Computed values

| crystal | case | functional | remark | transition-state energy (relative to the free gas and the empty glass) [eV] | activation barrier (from the molecule's lowest state beside the bond) [eV] |
|---|---|---|---|---|---|
| fluorosilicate glass (SiOF) with 7% F (modelled as Si36F8O68) | reaction Si-F + HBr → Si-Br + HF of one molecule with one Si-F bond, at one 1.58 Å bond picked for a low product, with the attacked Si bonded to 1 F and 3 O, and the leaving F to 1 Si | PBE0-D3(BJ) on r²SCAN+rVV10 geometries | barely checked against measurements; the glass is a bond-switching model; probably about 0.2 eV too low, to judge by coupled cluster on molecules | 1.56 | 2.00 |